Simulation summary

According to MGGAC, InGa4Sb5 (No. 44) (remark: doubtful) has a 589 nm refractive index of 4.171 and an optical extinction coefficient at a wavelength of 589 nm of 0.296.